DFT results

Within r²SCAN ΔSCF on r²SCAN+rVV10 geometries, a surface Ga atom (bonded to 3 N, and to Cl of the adsorbate; 0.2 Å below the adsorbate-free surface's top heavy atom; one of 3 alike) beside reacted Si2Cl6 (split into Cl4Si2 (on Ga and N) and 2 × Cl (on Ga)) on GaN(10-10) (clean surface) (1.01 nm⁻² coverage) (remark: its lab check passed, but had no case like this; other products may be lower) is found to have a XPS chemical shift of Ga 2p3/2 from the substrate component of 0.46 eV, an initial-state contribution to the Ga 2p3/2 core-level shift relative to the substrate peak of 0.42 eV and a final-state contribution to the Ga 2p3/2 core-level shift relative to the substrate peak of 0.04 eV.